DFT results

With r2SCAN, we obtain for hexagonal Ca$_2$Mg$_6$Sn$_3$ (No. 189) a bulk modulus B$_0$ of 39 GPa.
With r2SCAN, we obtain for La5Sn3 (P63/mcm) a bulk modulus B$_0$ of 48 GPa.